[LAK with a full core hole on r²SCAN geometries] amorphous ternary oxide containing gallium and zinc in a mole ratio of 1 to 1, O atom (neighbours Zn at 1.96 Å (which has 4 O), Zn at 1.98 Å (4 O), Zn at 2.02 Å (4 O), Zn at 2.09 Å (5 O)), pristine, quenched model 2, 1 eV broadening, energies calibrated against the measured ZnO peak (remark: not checked against measurements; a learned potential made the glass): O K-edge σ_abs at peak 1 of 2 = 0.94 Mb, σ_peak (O K-edge, 2nd of 2 peaks) = 1.12 Mb
[DD-r²SCAN] 4H-silicon carbide, vanadium substituting for Si adjacent to P substituting for Si, energetically preferred configuration in each charge state (remark: not checked against measurements): lowest principal elastic dipole moment at charge 0 (positive sign: defect expands the lattice) = 1.8 eV, intermediate eigenvalue of the elastic dipole tensor in charge state 0 (positive for lattice expansion) = 5.2 eV, maximum eigenvalue of the elastic dipole tensor Pij for q = 0 (positive = expansive) = 7.9 eV
[HISS] hexagonal La2O3 (P-3m1), Sn on La's site, net spin 0 μB at charge -1 and 1 μB at charge -2, in a metastable form at charge -1 (remark: one charge is never the lowest (negative U); the host also self-traps holes; such values missed their lab check): vertical emission energy for radiative hole capture at charge state -2 = 3.60 eV
[HSE06] wurtzite aluminum nitride (No. 186), N-site vacancy adjacent to Hf substituting for Al (V(N)–Hf(Al)), N↑ − N↓ equivalent to 0 μB at q = +2 and 1 μB at q = +1 (remark: the pair isn't bound at some charges; such energies were too low in their lab check): vertical luminescence energy for conduction-band electron capture, initial defect charge +2 = 2.03 eV, vertical defect-to-conduction-band transition energy, initial charge +1 = 3.48 eV, vertical emission energy for radiative hole capture at charge state +1 = 2.11 eV, vertical absorption energy for exciting a valence band electron to the defect at charge +2 = 3.57 eV
[r²SCAN+rVV10//rev-vdW-DF2] the reaction Rh(cod)(Cp)* → Rh(Cp)* + cod* on Rh(211) precovered with 7.9 O per nm², 1.78 nm² cell, cod: 1,5-cyclooctadiene (remark: the same calculation in rev-vdW-DF2 missed its lab check on clean surfaces' barriers; the surface itself rearranges; the layer rearranges into a higher form than its reference, and a lower one may exist; an adsorbate's ring lies on the surface, and has nearly left its metal; DFT didn't follow the whole path; the slab's lower magnetic state isn't used): ETS − EIS, with the adsorbed reactant as initial state = 1.48 eV
[HISS + transition-state theory with a kT/h prefactor] threefold-coordinated Ge with two Si and one Ge neighbours and an unpaired dangling bond, near SiO2 on relaxed Si0.5Ge0.5(001), 0.5 Å into the Si0.5Ge0.5 from interface 2, total charge +1, reaction: Ge-H + H in a bond of the channel → bare Ge + H2 (remark: one path at one site in one model; the reactants have a lower arrangement; the same calculation in HSE06 missed its lab check): base-10 logarithm of the zero-point-corrected forward rate in s⁻¹ at 125 °C = -6.3, base-10 logarithm of the zero-point-corrected forward rate in s⁻¹ at 400 °C = 1.8
[HSE06] ordered Hf0.5Zr0.5O2 (No. 65), Ar interstitial defect (Ar(i)), Δμi = 0 for all elements, relative to the elemental phases (remark: a lower state may be missing; the guest may have taken a host atom's site; not checked against measurements): charge-state +2 formation energy (EF at the VB maximum) = 2.88 eV
[PBE0-D3(BJ)//ωB97X-D3(BJ)] an intermediate of the gas-phase ligand exchange ReCl5 + Al(CH3)3 → Re(CH3)Cl4 + Al(CH3)2Cl, triplet, with both the old and the new bonds (remark: not checked against measurements; strong spin-orbit coupling is left out): H(298 K) − ΣH(free reactants, 298 K) = -100.4 kJ mol⁻¹
[r²SCAN on HSE06 geometries] MgO (Fm-3m), Sc on Mg's site, charge 0, spin 1/2, about D4h symmetry, nucleus: O with 6 Mg at 2.09 to 2.11 Å, 4.71 Å from the atom with the most spin, mean of 8 alike (remark: a mean over unlike nuclei or directions; another electronic state than HSE06's; not a gapped ground state in this method): nuclear quadrupole coupling constant of ¹⁷O = 0.11 MHz, integrated spin magnetization in the atom's Voronoi volume = 0.001 electrons
[LDA] polar orthorhombic (Pca21) HfO2 with Si on 3.12% of the cation sites and Ce on 3.12% of the cation sites, stress-free, one quasi-random Hf30SiCeO64 cell, uniform polarization reversal with the polar and spacer layers swapping roles (remark: the same calculation in r2SCAN+rVV10 missed its lab check; another path to the same state is lower; real films switch at far lower fields): intrinsic coercive field from the maximum slope of the switching path, forward = 17.5 MV/cm, intrinsic coercive field from the maximum slope of the switching path, backward = 17.7 MV/cm
[DD-RSH-CAM] CuAu-ordered Ga0.5Al0.5As, Re substituting for Al (Re(Al)), chemically ordered alloy: shortest Re–As bond length, q = -1 = 2.39 angstrom, displacement of Re from the lattice site in charge state -1 = 0.11 angstrom
[rev-vdW-DF2] adsorbate-free W(110) surface, ordered monolayer of C6H6O (R-OH → RO* + ½ H2, R = phenyl), areal density 4.72 nm⁻², 2-molecule supercell (remark: this kind of calculation missed its lab check; such tilts were far too large; a ring has leant over, and binds through its carbons): average angle between the molecular tails and the surface normal = 48.5 degrees
[r²SCAN on HSE06 geometries] beta-gallium oxide (No. 12), Li interstitial defect adjacent to Zn substituting for Ga (Li(i)–Zn(Ga)), charge +1, spin 1/2, on the Ga site with 4 O at a mean 1.84 Å, about C1 symmetry, nucleus: O with 3 Ga at 1.88 to 2.03 Å, 2.31 Å from the atom with the most spin (remark: in a test radical the isotropic part was over 25% off the all-electron value): ¹⁷O isotropic hyperfine coupling constant = -73.5 MHz, anisotropic part b of the ¹⁷O hyperfine interaction (A∥ = a_iso + 2b) = -53.7 MHz
[ωB97M-V/SMD//B3LYP-D4] aqueous cleavage of the Si-Si bond of SiHF-Si on an edge of a ten-atom silicon cage capped with H, as on a (100) face (a cluster model of silicon), by water (helped by NH3), microsolvated by 3 extra waters, 1 mol/L etchant, associative route (remark: this method missed its lab check): Gibbs free energy of association of the separated reactants into the reactant complex at 25 °C = 23.9 kJ mol⁻¹, first transition-state free energy with respect to infinitely separated reactants (silicon–oxygen bond formation and hydrogen transfer, 25 °C) = 26.6 kJ mol⁻¹, ΔG of the first intermediate (adduct) vs. separated reactants at 25 °C = 11.0 kJ mol⁻¹, ΔG(separated reactants → Int2) at 25 °C, with the bond cleaved and a new substituent on the central atom = 16.5 kJ mol⁻¹, G_rel of the 3rd TS (H transfer, T = 25 °C, zero at separated reactants) = 24.2 kJ mol⁻¹, ΔG of the product complex vs. separated reactants (25 °C) = -65.2 kJ mol⁻¹
[rev-vdW-DF2//r²SCAN+rVV10] 2×2-reconstructed InN(0001) surface with N adatoms and H coverage, reaction InCH3(g) → InCH3* (adsorption of a growth species), A = 1.30 nm² per surface cell (remark: not checked against measurements; a bond of the slab itself opens): adsorption energy E_ads (negative if bound) = -1.77 eV
[r²SCAN+rVV10] vitreous SrTiO3, reaction Sr-O + HF → Sr-F + H-O of one molecule with one Sr-O bond, attack at Sr in 7-fold O coordination, breaking a typical 2.59 Å bond to O, which has 1 Ti and 3 Sr nearest neighbors and bond angles of 106°, 110° and 118° with that bond (remark: this method missed its lab check on reaction energies; a learned potential made the glass; other bonds change too; the search is unsure in glasses with a metal; the molecule falls apart with no barrier; the attacked bond doesn't fully break): energy of reaction from the separated gas molecule and glass, negative when energetically favored = -0.89 eV
[transition-state theory on r²SCAN+rVV10] single Zn atom adsorbed at the B step edge (triangular microfacet) of Al(111) (remark: this method missed its lab check on barriers; the prefactor is assumed, and may be tenfold off; only a scale, as the barrier is under 3 kT): rate constant k(25 °C) per path for descent of the step by the exchange mechanism = 1e+12 s⁻¹, rate constant k(100 °C) per path for descent of the step by the exchange mechanism = 1.1e+12 s⁻¹, rate constant k(250 °C) per path for descent of the step by the exchange mechanism = 1.3e+12 s⁻¹, rate constant k(400 °C) per path for descent of the step by the exchange mechanism = 1.4e+12 s⁻¹
[HSE06 on r²SCAN+rVV10 geometries] 180° DW on (010) in o-Hf0.821Ce0.179O2 (Pca21), tetragonal component switched, polar layers matched across the boundary, locally orthorhombic Pbca, one sample of random alloy disorder on 168 sites (remark: not checked against measurements): domain wall energy = -9 mJ/m²
[HSE06] silicon-I, Ni interstitial defect adjacent to a substitutional Zn dopant (Ni(i)–Zn(Si)), charge 0, spin 1, about C3v symmetry, nucleus: Si with 4 Si at 2.34 to 2.36 Å, 4.92 Å from the atom with the most spin, mean of 3 alike (remark: the ground state is unsure; the isotropic part lacks core polarization): ²⁹Si HFC Axx (principal value of smallest magnitude) = -5.91 MHz, median-magnitude eigenvalue of A(²⁹Si) = -5.93 MHz, ²⁹Si principal hyperfine coupling constant of largest magnitude = -10.9 MHz
[r²SCAN+rVV10] (101) face of α-cristobalite (SiO2) bearing 4.9 single silanols (≡Si–OH) per square nanometre, reaction Y-O-H* + TiCl4 → Y-O-TiCl3* + HCl (next cycle's ligand exchange; following O-H* + YCp3 → O-Y(C5H5)2* + CpH and then O-Y(C5H5)2* + H2O → O-Y(C5H5)(OH)* + CpH and then O-Y(C5H5)(OH)* + H2O → O-Y(OH)2* + CpH; the grafted Y is bonded to three O and one OH of the surface), in-plane supercell area of 1.63 nm² (remark: a surface group had already gained or lost an atom, unlike in the equation; the starting fragment isn't quite the equation's; charges from the smooth valence density): net Bader charge of the reacting O at the TS = -1.18 e, net Bader charge of the reacting H at the TS = 0.60 e, net Bader charge of the reacting Ti at the TS = 2.07 e, net Bader charge of the reacting Cl at the TS = -0.67 e
[PBE0-D3(BJ)//ωB97X-D3(BJ)] gas-phase exchange Pt(CH3)2(cod) + Zn(C2H5)2 = Pt(C2H5)(CH3)(cod) + Zn(C2H5)(CH3), cod: 1,5-cyclooctadiene (remark: not checked against measurements): H(products) − H(reactants) at 298 K = -10.7 kJ mol⁻¹
[PBEsol (partly with r²SCAN force constants) + T-matrix] α-Al2O3 (R-3c), P on Al's site, charge +2 (remark: not checked against measurements; the defect's scattering is probably a little low; a charged defect's resonance can depend on the cell's size): lowest phonon scattering resonance frequency (sharp or broad) from phase-shift analysis = 10 THz
[RPBE//rev-vdW-DF2] the reaction SiH2I2* → SiH2I* + I* on Si-terminated C54-TiSi2(111) precovered with 8.8 Si per nm², 1.36 nm² cell: Ea of the reverse step, with the products adsorbed apart as the reference = 1.23 eV, transition-state energy referenced to the vapour-phase reactant = 0.84 eV
[PBEsol on HSE06 geometries] IGZO (No. 10), N substituting for O adjacent to N substituting for O (N(O)–N(O)), Ga and Zn ordered in rows, charge -1, spin 1/2, on the O site with 2 Ga and 2 Zn at a mean 2.03 Å and the O site with 2 Ga and 2 Zn at a mean 2.03 Å, about C1 symmetry, nucleus: O with 2 Ga at 1.87 to 2.19 Å and 2 Zn at 1.97 Å, 2.77 Å from the atom with the most spin (remark: the sign means little, as η is near 1): nuclear quadrupole coupling constant of ¹⁷O = -2.67 MHz
[DD-PBE0 on HSE06 geometries] bixbyite indium oxide, N substituting for O adjacent to Mg substituting for In (N(O)–Mg(In)), charge +2, spin 1, on the In site with 6 O at a mean 2.19 Å, about C1 symmetry, nucleus: O with 4 In at 2.16 to 2.23 Å, 2.84 Å from the atom with the most spin: ¹⁷O isotropic hyperfine coupling constant = -4.26 MHz, anisotropic part b of the ¹⁷O hyperfine interaction (A∥ = a_iso + 2b) = -1.89 MHz, nuclear quadrupole coupling constant of ¹⁷O = -1.05 MHz, integrated spin magnetization in the atom's Voronoi volume = 0.030 electrons
[harmonic transition-state theory on optB88-vdW//rev-vdW-DF2] SiH2I2* → SiHI2* + H* on Cl-precovered, Si-terminated TaSi2(10-12) (9.2 Cl/nm²), in-plane cell area 1.53 nm² (remark: the same calculation in rev-vdW-DF2 missed its lab check on clean surfaces' barriers; the surface itself rearranges; the layer rearranges into a lower form than its reference; it may split as it lands; the layer has a lower arrangement that the search missed; counts from the reactant's rearranged layer; the top may be too high, as its layer is in a higher form than the reactant's; may include a further rebuilding of the surface; the layer is metastable): log10(kf/s⁻¹) at 200 °C = -7.9, log10(kf/s⁻¹) at 300 °C = -4.3, log10(kf/s⁻¹) at 400 °C = -1.7
[r2SCAN] amorphous In-Ga-Zn-O (In:Ga:Zn = 5:1:6), O atom (neighbours Ga at 1.88 Å (which has 4 O), Ga at 1.88 Å (4 O), In at 2.37 Å (5 O), In at 2.48 Å (6 O); 2.46 Å from the defect) at interstitial H (charge -1; as H on metal; nearest metals In at 1.8 Å, Ga at 2.2 Å, Zn at 2.6 Å, Zn at 2.7 Å and Ga at 2.9 Å) (remark: such values missed their lab check; a learned potential made the glass; usually not the lowest form at this charge): ¹⁷O quadrupole coupling C_Q (eQV_zz/h) = -3.30 MHz, ηQ = 0.85
[RPBE on rescaled rev-vdW-DF2 geometries] inward transport of chlorine atoms at the (111)-oriented copper surface, 2.0 Cl per nm², inward diffusion, most stable site on the surface to most stable site at 2.15–4.3 Å depth (remark: not checked against measurements; a whole plane shifted sideways, so it may depend on the slab's size; the saddle leads to a state with a displaced host atom): overall barrier height excluding zero-point energy = 4.68 eV
[harmonic transition-state theory on r²SCAN+rVV10//rev-vdW-DF2] the reaction Al(CH3)Cl* → Al(CH3)* + Cl* on Al/Cu-terminated θ-CuAl2(101) (remark: the same calculation in rev-vdW-DF2 missed its lab check on barriers): log10(kf/s⁻¹) at 200 °C = 9.6, log10(kf/s⁻¹) at 300 °C = 10.0, log10(kf/s⁻¹) at 400 °C = 10.3, common logarithm of the rate constant of the back reaction in s⁻¹ per site, at 300 °C and unit coverages = 8.5
[r2SCAN] amorphous ternary oxide containing indium and zinc in a mole ratio of 5 to 1, In atom (bonded to 5 O; 3.03 Å from the defect) at interstitial H (charge -1; as a hydroxyl; nearest metals Zn at 2.3 Å, Zn at 2.6 Å, In at 2.7 Å, In at 2.7 Å and In at 3.0 Å) (remark: not checked against measurements; a learned potential made the glass; it may ionize in a larger cell; metals trap two of the electrons, and in HSE06 such forms are almost never as stable as charge +1; includes a lasting rearrangement of the glass; without the cell's charged background, about 0.2 eV higher per unit of positive charge; with the core hole its sign may differ): In 1s binding energy shift in the initial-state approximation, relative to the In mean in the pristine film = 0.32 eV, initial-state ΔBE(In 1s) vs. the same atom without the defect = 0.04 eV
[RPBE//r²SCAN+rVV10] (01-12) surface of α-AlF3 at its hexacoordinate site, reaction Al(PMe3)* + PMe3(g) → Al(PMe3)2* at a top Al atom (originally bonded to 6 F), surface area of 1.92 nm² per cell (remark: not checked against measurements; a state may be metastable): ΔE_rxn for the ligand-uptake step = 1.23 eV
[DD-r²SCAN + one-dimensional multiphonon theory with HSE06 coupling] wurtzite ZnO (P63mc), Au on Zn's site, net spin 0 μB at charge +1 and 1 μB at charge 0 (remark: a lower electronic state was found; one vibration describes it poorly; other routes probably dominate; such values missed their lab check badly, and real capture can be far faster): direct nonradiative multiphonon electron capture cross section at room temperature, initial charge state +1 = 2.3e-14 cm²